Computed values

Formula & Symmetry & System & Method & Remark & Result \\
\hline
hexagonal BaHfNi4Al6 & #191 & -1% uniaxial strain along [1-100] & DFT-LDA & - & density of states within about 0.4 eV of the Fermi energy 0.578 states/eV per atom \\
orthorhombic La3Os4Fe4B6 & #42 & - & GGA-PBEsol & - & density of states within about 0.4 eV of the Fermi energy 0.748 states/eV per atom; DOS spin polarization near E_F -25.06 %; maximum atom-resolved spin moment 1.352 μ_B \\
tetragonal NbVO4 & #109 & on the lattice of TiVO4 & revPBE & - & density of states within about 0.4 eV of the Fermi energy 0.362 states/eV per atom; DOS spin polarization near E_F 74.42 %; maximum atom-resolved spin moment 1.538 μ_B \\
cubic Au6SbAsO8 & #195 & on the lattice of Ag6SbAsO8 & GGA-PBEsol & - & density of states within about 0.4 eV of the Fermi energy 0.435 states/eV per atom \\
monoclinic ordered Mg0.5Hg0.5Te5 & #12 & - & GGA-PBE & - & density of states within about 0.4 eV of the Fermi energy 0.328 states/eV per atom \\
orthorhombic WSnS2Te2 & #44 & - & LAK & - & density of states within about 0.4 eV of the Fermi energy 0.359 states/eV per atom \\
CsGa7 & R-3m & +1% uniaxial strain along [0001] & WC & - & density of states within about 0.4 eV of the Fermi energy 0.203 states/eV per atom \\
orthorhombic Co3NiSi8 & #47 & +3% uniaxial strain along [001] & GGA-PBE & - & density of states within about 0.4 eV of the Fermi energy 0.280 states/eV per atom; energy difference ΔE with respect to the unstrained lattice 6.423 meV atom⁻¹; applied uniaxial stress (σ > 0 for tension) 5.355 GPa \\
monoclinic SnZrSe3Te & #11 & - & GGA-PBE & - & density of states within about 0.4 eV of the Fermi energy 0.287 states/eV per atom \\
monoclinic Ta3Nb4C7 & #12 & - & MS2 & - & density of states within about 0.4 eV of the Fermi energy 0.320 states/eV per atom \\
monoclinic Hf5ZrN6 & #10 & +1% uniaxial strain along [010] & r²SCAN & - & density of states within about 0.4 eV of the Fermi energy 0.294 states/eV per atom; energy difference ΔE with respect to the unstrained lattice 1.277 meV atom⁻¹; applied uniaxial stress (σ > 0 for tension) 3.615 GPa \\
orthorhombic NaSbSTe & #25 & - & r²SCAN & - & density of states within about 0.4 eV of the Fermi energy 0.175 states/eV per atom \\
PbSnCl6 & Pmma & - & DFT-LDA & doubtful & density of states within about 0.4 eV of the Fermi energy 0.600 states/eV per atom \\
monoclinic Ta3Nb3C2N4 & #8 & +2% biaxial strain in the (001) plane, other dimensions held & GGA-PBEsol & - & density of states within about 0.4 eV of the Fermi energy 0.348 states/eV per atom; energy difference ΔE with respect to the unstrained lattice 20.12 meV atom⁻¹; average in-plane stress (tensile positive) 14.49 GPa \\
Pd5Al3 & Pbam & - & DFT-LDA & - & density of states within about 0.4 eV of the Fermi energy 0.310 states/eV per atom \\
WMo2ReS8 & P-6m2 & -1.2% biaxial strain in the (0001) plane & PBE+D3(BJ) & - & density of states within about 0.4 eV of the Fermi energy 0.240 states/eV per atom; energy difference ΔE with respect to the unstrained lattice 3.663 meV atom⁻¹; average in-plane stress (tensile positive) -2.760 GPa \\
hexagonal Ti3MoS8 & #187 & +2.4% uniaxial strain along [11-20] & PBE+D3(BJ) & doubtful & density of states within about 0.4 eV of the Fermi energy 0.277 states/eV per atom \\
trigonal ordered Si1.5Ge0.5C & #156 & at 1.5 GPa & DFT-LDA & - & density of states within about 0.4 eV of the Fermi energy 0.205 states/eV per atom \\
orthorhombic Cu3SSe2 & #63 & - & r²SCAN & - & density of states within about 0.4 eV of the Fermi energy 0.330 states/eV per atom \\
Ti3VO8 & Cm & -1% biaxial strain in the (001) plane & GGA-PBE & doubtful & density of states within about 0.4 eV of the Fermi energy 0.241 states/eV per atom; DOS spin polarization near E_F 91.24 % \\
hexagonal TiMn2 & #194 & +1.2% biaxial strain in the (0001) plane & GGA-PBE & - & density of states within about 0.4 eV of the Fermi energy 1.279 states/eV per atom; DOS spin polarization near E_F 14.71 %; maximum atom-resolved spin moment 0.641 μ_B; energy difference ΔE with respect to the unstrained lattice 3.532 meV atom⁻¹; average in-plane stress (tensile positive) 3.831 GPa \\
tetragonal HfZr2NbO8 & #115 & - & LDA (VWN) & doubtful & density of states within about 0.4 eV of the Fermi energy 0.254 states/eV per atom \\
trigonal Zr3CN2 & #164 & - & PW91 & - & density of states within about 0.4 eV of the Fermi energy 0.275 states/eV per atom \\
tetragonal Lu2FeGa8 & #123 & - & r²SCAN & - & density of states within about 0.4 eV of the Fermi energy 0.348 states/eV per atom \\
trigonal Mo7RuN8 & #164 & -1.5% biaxial strain in the (0001) plane, other dimensions held & GGA-PBEsol & - & density of states within about 0.4 eV of the Fermi energy 0.457 states/eV per atom; energy difference ΔE with respect to the unstrained lattice 12.89 meV atom⁻¹; average in-plane stress (tensile positive) -13.85 GPa \\
orthorhombic TiVO4 & #31 & on the lattice of TiMnO4 & GGA-PBEsol & - & density of states within about 0.4 eV of the Fermi energy 0.318 states/eV per atom; DOS spin polarization near E_F 90.16 %; maximum atom-resolved spin moment 0.760 μ_B \\
hexagonal YTaFe4 & #187 & no spin & DFT-LDA & - & density of states within about 0.4 eV of the Fermi energy 1.604 states/eV per atom \\
orthorhombic HfNb3O8 & #71 & -1.6% biaxial strain in the (001) plane & r²SCAN & - & density of states within about 0.4 eV of the Fermi energy 0.375 states/eV per atom; energy difference ΔE with respect to the unstrained lattice 12.10 meV atom⁻¹; average in-plane stress (tensile positive) -10.43 GPa \\
Ta7NbC2N2 & Pm & -2.4% biaxial strain in the (010) plane & r2SCAN+SOC & - & density of states within about 0.4 eV of the Fermi energy 0.348 states/eV per atom \\
tetragonal VSi5C6 & #115 & at 2.5 GPa & GFN1-xTB (tight binding) & - & density of states within about 0.4 eV of the Fermi energy 0.379 states/eV per atom \\
Li9Sn4 & P63/mmc & +1.6% biaxial strain in the (0001) plane, other dimensions held & GGA-PBE & - & density of states within about 0.4 eV of the Fermi energy 0.238 states/eV per atom; energy difference ΔE with respect to the unstrained lattice 2.127 meV atom⁻¹; average in-plane stress (tensile positive) 1.260 GPa \\
Ge5C7 & P3m1 & at 4 GPa & rVV10 & - & density of states within about 0.4 eV of the Fermi energy 0.148 states/eV per atom \\